Simulation summary

[r2SCAN+rVV10] monoclinic C12H12Br2CdN2 (C2/c): atomic volume = 11.3 Å³/atom